Crystal	Space group	Case	experiment	Method	Remark	Calculated band gap [eV]
Zn4WO7	F-43m	+2% equibiaxial strain in (111), other strain components zero	-	HSE06@PBE	-	4.51
MgZnO2	P3m1	-	Mg0.5Zn0.5O (alloy): band gap 4.5 eV (film)	PBE0@PBE	-	4.46
Sr2HfZrO6	P4/mmm	-	-	RPBE	-	3.48
chalcopyrite CuInSe2	I-42d	-	band gap 1.04 eV (chalcopyrite)	r2SCAN meta-GGA	doubtful: so small a gap may close between the k-points	0.07